First-principles data

At the r²SCAN level, ordered CuCl₀.₈Br₀.₂ [I4/mmm] shows a directionally averaged hole effective mass (harmonic mean) of 0.859 m0.
According to GGA-PBEsol, CdAuAlO4 [R3m] has a mean atomic volume of 12.4 Å³ per atom.